We ran PBEsol on rescaled r2SCAN geometries on the Cl-Cl pair (Cl on Mo's site) in Mo [Im-3m, No. 229] (108-site supercell, 3.01 Å apart on lattice sites 3.15 Å apart, no shared host neighbours) (remark: the same calculation in r2SCAN missed its lab check on indium's pairs in Cu and Ag) and found that its E_bind (> 0 attractive, < 0 repulsive) is 0.726 eV. When the C-P pair (interstitial C and P on Ru's site) in Ru [P6₃/mmc, No. 194] (supercell of 96 sites, pair distance 3.48 Å, 3 shared host neighbours, C with 6 neighbouring Ru) is calculated with RPBE on rescaled r2SCAN geometries (remark: not checked against measurements; the interaction reaches far, so further shells and periodic images may matter), the E_bind (> 0 attractive, < 0 repulsive) is 0.080 eV.